Computed values

Within PBE, tetragonal MoWO6 (space group P4mm, tetragonal) (-1.6% biaxial strain parallel to (001)) is found to have an out-of-plane strain normal to (001) of 2.720 %.

Within PBE, tetragonal Ti2Rh3Co3 (space group P-4m2, tetragonal) (+1.5% biaxial strain parallel to (001)) is found to have an out-of-plane strain normal to (001) of -1.626 %.

Within PBEsol, tetragonal Fe4RhCo3 (space group P4/mmm, tetragonal) (-1.2% biaxial strain parallel to (001)) is found to have an out-of-plane strain normal to (001) of 1.645 %.

tetragonal Sr2HfTiO6 (space group I4/m, tetragonal) (-3% biaxial strain parallel to (001)) was studied in PBEsol, where its out-of-plane strain normal to (001) equals 2.063 %.

tetragonal sodium perrhenate (NaReO4) (space group I41/a, tetragonal) (+2.4% biaxial strain parallel to (001)) was studied in PBEsol, where its out-of-plane strain normal to (001) equals -1.939 %.

tetragonal CsSnI2Br (space group P4/mmm, tetragonal) (+0.8% biaxial strain parallel to (001)) was studied in LDA, where its out-of-plane strain normal to (001) equals -0.198 %.

pre-perovskite lead titanate (+1% biaxial strain parallel to (001)) was studied in PBEsol, where its out-of-plane strain normal to (001) equals -0.493 %.

Within PBEsol, K2NiF4-type rubidium tetrafluoromanganate(II) (+0.75% biaxial strain parallel to (001)) is found to have an out-of-plane strain normal to (001) of -0.575 %.

tetragonal Ba2ZrTiO6 (space group P4/mmm, tetragonal) (+3% biaxial strain parallel to (001)) was studied in PBEsol, where its out-of-plane strain normal to (001) equals -1.574 %.

rhombohedral Cd5SSe4 (space group R3m, rhombohedral) (+1% biaxial strain parallel to (001)) was studied in PBEsol, where its out-of-plane strain normal to (001) equals -0.889 %.

tetragonal HfZrTi2O8 (space group I-4, tetragonal) (-1.2% biaxial strain parallel to (001)) was studied in PBE, where its out-of-plane strain normal to (001) equals 0.958 %.

TiNbCu3 (space group I4mm) (+1% biaxial strain in the (001) plane) was studied in PBEsol, where its out-of-plane strain normal to (001) equals -1.331 %.

Within PBEsol, PdAgCu2 (space group P4/mmm) (-0.75% biaxial strain in the (001) plane) is found to have an out-of-plane strain normal to (001) of 1.302 %.

tetragonal Mg4CuO5 (space group I4/mmm, tetragonal) (-2% biaxial strain parallel to (001)) was studied in PBEsol, where its out-of-plane strain normal to (001) equals 1.741 %.

tetragonal TaCrN2 (space group P4/mmm, tetragonal) (+1.5% biaxial strain parallel to (001)) was studied in PBEsol, where its out-of-plane strain normal to (001) equals -0.499 %.

tetragonal HgMnTe2 (space group P-4m2, tetragonal) (+1.5% biaxial strain parallel to (001)) was studied in PBE, where its out-of-plane strain normal to (001) equals -2.066 %.